First-principles data

Q: What does r2SCAN give for an In atom (bonded to 5 O and 1 H; to 5 O without the defect; 2.13 Å from the defect) at interstitial H (charge -1; as H on metal; nearest metals In at 1.8 Å, In at 2.1 Å, Ga at 2.9 Å, In at 3.6 Å and In at 3.7 Å) in amorphous InGaZnO_x (In/Ga/Zn molar ratio 10/1/1) (remark: not checked against measurements; a learned potential made the glass; usually not the lowest form at this charge; without the cell's charged background, about 0.2 eV higher per unit of positive charge; with the core hole its sign may differ)?
A: The In 1s binding energy shift in the initial-state approximation, relative to the In mean in the pristine film is -0.47 eV and the initial-state In 1s core-level binding energy shift relative to the same atom in the defect-free structure is -0.36 eV.

Q: What does r2SCAN give for an In atom (neighbours O at 2.13, 2.20, 2.22, 2.33 and 2.34 Å; H at 1.75 Å; nearest metal Zn at 3.03 Å; 1.75 Å from the defect) at interstitial H (charge -1; as H on metal; nearest metals In at 1.8 Å, Ga at 2.6 Å, Zn at 2.7 Å, Zn at 2.7 Å and In at 2.7 Å) in amorphous InGaZnO_x (In/Ga/Zn molar ratio 2/1/1) (remark: not checked against measurements; a learned potential made the glass; usually not the lowest form at this charge; includes a lasting rearrangement of the glass; without the cell's charged background, about 0.2 eV higher per unit of positive charge; with the core hole its sign may differ)?
A: The In 1s binding energy shift in the initial-state approximation, relative to the In mean in the pristine film is -0.05 eV and the initial-state In 1s core-level binding energy shift relative to the same atom in the defect-free structure is -0.34 eV.

Task: estimate the r2SCAN result for an In atom (bonded to 5 O; 3.56 Å from the defect) at interstitial H (charge -1; as H on metal; nearest metals Zn at 1.6 Å, Ga at 1.8 Å, In at 3.1 Å, Ga at 3.2 Å and Ga at 3.2 Å) in amorphous InGaZnO_x (In/Ga/Zn molar ratio 1/2/1) (remark: not checked against measurements; a learned potential made the glass; usually not the lowest form at this charge; without the cell's charged background, about 0.2 eV higher per unit of positive charge; with the core hole its sign may differ).
Answer: In 1s binding energy shift in the initial-state approximation, relative to the In mean in the pristine film 0.23 eV and initial-state In 1s core-level binding energy shift relative to the same atom in the defect-free structure 0.18 eV

Task: estimate the r2SCAN result for an In atom (bonded to 5 O; 3.21 Å from the defect) at interstitial H (charge -1; as a hydroxyl; nearest metals Ga at 2.4 Å, Ga at 2.4 Å, Zn at 2.5 Å, In at 3.1 Å and In at 3.2 Å) in amorphous InGaZnO4 quenched at 3 K/ps (remark: not checked against measurements; a learned potential made the glass; metals trap two of the electrons, and in HSE06 such forms are almost never as stable as charge +1; includes a lasting rearrangement of the glass; without the cell's charged background, about 0.2 eV higher per unit of positive charge; with the core hole its sign may differ).
Answer: In 1s binding energy shift in the initial-state approximation, relative to the In mean in the pristine film -0.29 eV and initial-state In 1s core-level binding energy shift relative to the same atom in the defect-free structure -0.23 eV

Q: What does r2SCAN give for an In atom (bonded to 5 O; 2.77 Å from the defect) at interstitial H (charge +1; as a hydroxyl; nearest metals Zn at 2.5 Å, In at 2.5 Å, Zn at 2.7 Å, In at 2.8 Å and Ga at 3.5 Å) in amorphous In-Ga-Zn oxide (In:Ga:Zn = 3:1:2) (remark: not checked against measurements; a learned potential made the glass; includes a lasting rearrangement of the glass; without the cell's charged background, about 0.2 eV higher per unit of positive charge; with the core hole its sign may differ)?
A: The In 1s binding energy shift in the initial-state approximation, relative to the In mean in the pristine film is 0.30 eV and the initial-state In 1s core-level binding energy shift relative to the same atom in the defect-free structure is 0.32 eV.

Task: estimate the r2SCAN result for an In atom (bonded to 6 O; 2.86 Å from the defect) at interstitial H (charge -1; as H on metal; nearest metals Ga at 1.7 Å, Ga at 2.2 Å, In at 2.3 Å, In at 2.9 Å and Ga at 3.1 Å) in amorphous In-Ga oxide (In:Ga = 1:1) (remark: not checked against measurements; a learned potential made the glass; usually not the lowest form at this charge; includes a lasting rearrangement of the glass; without the cell's charged background, about 0.2 eV higher per unit of positive charge; with the core hole its sign may differ).
Answer: In 1s binding energy shift in the initial-state approximation, relative to the In mean in the pristine film -0.32 eV and initial-state In 1s core-level binding energy shift relative to the same atom in the defect-free structure -0.41 eV

Task: estimate the r2SCAN result for an In atom (bonded to 6 O; 3.38 Å from the defect) at interstitial H (charge -1; as a hydroxyl; nearest metals In at 2.4 Å, In at 2.5 Å, In at 2.9 Å, Ga at 2.9 Å and Ga at 3.3 Å) in amorphous InGaZnO_x (In/Ga/Zn molar ratio 3/1/1) (remark: not checked against measurements; a learned potential made the glass; metals trap two of the electrons, and in HSE06 such forms are almost never as stable as charge +1; without the cell's charged background, about 0.2 eV higher per unit of positive charge; with the core hole its sign may differ).
Answer: In 1s binding energy shift in the initial-state approximation, relative to the In mean in the pristine film -0.06 eV and initial-state In 1s core-level binding energy shift relative to the same atom in the defect-free structure 0.02 eV

Task: estimate the r2SCAN result for an In atom (bonded to 5 O; 3.77 Å from the defect) at an O vacancy (charge +2; the missing O was bonded to 3 In; nearest metals In at 2.3 Å, In at 2.5 Å, In at 3.0 Å, In at 3.2 Å and In at 3.3 Å) in amorphous InGaZnO_x (In/Ga/Zn molar ratio 5/1/6) (remark: not checked against measurements; a learned potential made the glass; includes a lasting rearrangement of the glass; without the cell's charged background, about 0.2 eV higher per unit of positive charge; with the core hole its sign may differ).
Answer: In 1s binding energy shift in the initial-state approximation, relative to the In mean in the pristine film 0.23 eV and initial-state In 1s core-level binding energy shift relative to the same atom in the defect-free structure 0.18 eV

Q: What does r2SCAN give for an In atom (bonded to 5 O; 3.97 Å from the defect) at an O vacancy holding one H (charge +1; as H on metal; the missing O was bonded to 3 In; nearest metals In at 2.1 Å, In at 2.3 Å, In at 3.1 Å, In at 3.7 Å and In at 3.9 Å) in amorphous form of In2O3 (remark: not checked against measurements; a learned potential made the glass; includes a lasting rearrangement of the glass; without the cell's charged background, about 0.2 eV higher per unit of positive charge; with the core hole its sign may differ)?
A: The In 1s binding energy shift in the initial-state approximation, relative to the In mean in the pristine film is 0.14 eV and the initial-state In 1s core-level binding energy shift relative to the same atom in the defect-free structure is 0.02 eV.

Task: estimate the r2SCAN result for an In atom (bonded to 6 O; 3.70 Å from the defect) at an O vacancy holding one H (charge -1; as H on metal; the missing O was bonded to 2 In and 1 Ga; nearest metals Ga at 1.7 Å, In at 2.1 Å, Zn at 2.7 Å, In at 3.4 Å and Zn at 3.5 Å) in amorphous InGaZnO_x (In/Ga/Zn molar ratio 4/2/3) (remark: not checked against measurements; a learned potential made the glass; it may ionize in a larger cell; metals trap two of the electrons, and in HSE06 such forms are almost never as stable as charge +1; includes a lasting rearrangement of the glass; without the cell's charged background, about 0.2 eV higher per unit of positive charge; with the core hole its sign may differ).
Answer: In 1s binding energy shift in the initial-state approximation, relative to the In mean in the pristine film 0.05 eV and initial-state In 1s core-level binding energy shift relative to the same atom in the defect-free structure -0.01 eV

Task: estimate the r2SCAN result for an In atom (bonded to 5 O; 3.89 Å from the defect) at an O vacancy holding one H (charge +1; as H on metal; the missing O was bonded to 3 In and 1 Zn; nearest metals Zn at 1.8 Å, In at 2.1 Å, In at 2.3 Å, In at 2.6 Å and In at 3.4 Å) in amorphous In-Zn oxide (In:Zn = 2:1) (remark: not checked against measurements; a learned potential made the glass; without the cell's charged background, about 0.2 eV higher per unit of positive charge; with the core hole its sign may differ).
Answer: In 1s binding energy shift in the initial-state approximation, relative to the In mean in the pristine film -0.13 eV and initial-state In 1s core-level binding energy shift relative to the same atom in the defect-free structure -0.16 eV

Q: What does r2SCAN give for an In atom (neighbours O at 2.20, 2.23, 2.23, 2.25, 2.30 and 2.44 Å; H at 1.88 Å; nearest metal Zn at 3.08 Å; 1.88 Å from the defect) at interstitial H (charge -1; as H on metal; nearest metals In at 1.9 Å, In at 1.9 Å, In at 2.5 Å, In at 2.8 Å and Zn at 3.3 Å) in amorphous InGaZnO_x (In/Ga/Zn molar ratio 5/1/3) (remark: not checked against measurements; a learned potential made the glass; usually not the lowest form at this charge; without the cell's charged background, about 0.2 eV higher per unit of positive charge; with the core hole its sign may differ)?
A: The In 1s binding energy shift in the initial-state approximation, relative to the In mean in the pristine film is 0.03 eV and the initial-state In 1s core-level binding energy shift relative to the same atom in the defect-free structure is 0.16 eV.